Calculated properties

| Crystal | Symmetry | System | Theory | Result |
|---|---|---|---|---|
| Cr2ZrTe4 | P31m | - | r2SCAN+rVV10 | shear modulus 33 GPa; Young's modulus 81 GPa |
| MnRh2Ga3 | P-3m1 | - | r²SCAN | density 9.35 g/cm³; energy above competing phases 67 meV/atom; cohesive energy 4.28 eV/atom; states at Fermi level 0.33 per eV per atom |
| La2AlRhO6 | P2_1/c | - | r²SCAN | energy above competing phases 24 meV/atom; cohesive energy 6.37 eV/atom |
| SrSc4Ru4 | P4/nmm | - | r²SCAN | volume 20.0 Å³ per atom |
| strontium metasilicate | P6_3/mmc | - | r²SCAN | net magnetic moment 0.00 μB per atom |
| Zr3Tl2B4 | P-3m1 | - | r2SCAN+rVV10 | net magnetic moment 0.08 μB per atom |
| CuGeAsTe | P-3m1 | (0001) slab | the study of adsorption in HSE06 (starting from r2SCAN+rVV10's structures) | adsorption energy of COOH by HSE06 -0.23 eV; adsorption energy of HCOO by HSE06 0.14 eV; adsorption energy of COOH less that of HCOO by HSE06 -0.37 eV |
| SiC | I4cm | (100) surface, slab: large | the study of adsorption in HSE06 (starting from r2SCAN's structures) | adsorption energy of H by HSE06 0.08 eV |